formula, symmetry, theory, calculated energy gap [eV], experimental value
Mn2Ga3CrO8, "R-3m, no. 166", r²SCAN+U, 2.44, -
Au3InO6, "R-3, no. 148", HSE, 0.82, -
SiO2, Immm, r²SCAN, 6.21, SiO2 (phase not stated): band gap 8.8 eV
Cu2Ag6Zn3Si2, Cmmm, r²SCAN, 0.00, -